| Formula | Functional | Shortest N–Ti bond length between adsorbate and surface [Å] | Shortest C–Ti bond length between adsorbate and surface [Å] | Shortest H–Ti bond length between adsorbate and surface [Å] | Largest Ti-N bond length inside the adsorbate [Å] | Largest C-N bond length inside the adsorbate [Å] | Largest Ti-C bond length inside the adsorbate [Å] |
|---|---|---|---|---|---|---|---|
| Ti(N(CH3)2)3Cp(NH) adsorbed on N/Ti-terminated TiN(100) | rev-vdW-DF2 | 1.93 | 2.66 | 2.11 | 2.38 | 1.47 | 2.45 |